Computed values

CaMnO2 (space group R-3m) by r²SCAN+U → average volume per atom 12.3 A^3/atom
CuCrP2S6 (space group P21/c) by r²SCAN+rVV10 → formation energy -0.51 eV/atom
intermetallic VNi3 (space group Cmcm) by r2SCAN meta-GGA → formation energy -0.21 eV/atom
intermetallic LiTaGa2 (space group P4/mmm) by DFT (PBEsol) → total magnetic moment per atom 0.00 Bohr magnetons per atom
Zn5AlV5O18(CO3) (space group P1), ISPIN = 1 by r²SCANh → average volume per atom 11.6 A^3/atom
ordered KMo3Se1.5S1.5 (space group P-6) by r²SCAN+rVV10 → mass density 5.40 g/cc, decomposition energy ΔEd (compound minus competing phases) 2 meV/atom, cohesion energy 4.82 eV/atom, Fermi-level density of states 0.01 per eV per atom
barium aluminum carbide BaAlC (space group R-3m) by r²SCAN+rVV10 → total magnetic moment per atom 0.00 Bohr magnetons per atom
bismuth gallium oxide BiGaO3 (space group Ia-3) by r2SCAN meta-GGA → formation energy -1.63 eV/atom